DFT results

We ran r²SCAN+rVV10 on Be-substituted polar orthorhombic Hf₀.₅Zr₀.₅O₂ with Be on 3.12% of cation sites and 1.56% of the O sites vacant to compensate it (clamped to the polar phase's (111) plane at 0% biaxial strain, in its own lowest orientation, one quasi-random Zr16Hf15BeO63 cell) and found that its mean Bader charge on Be atoms is 1.76 e, its mean Bader charge on Hf atoms is 2.73 e, its mean Bader charge on Zr atoms is 2.69 e and its mean Bader charge on O atoms is -1.36 e.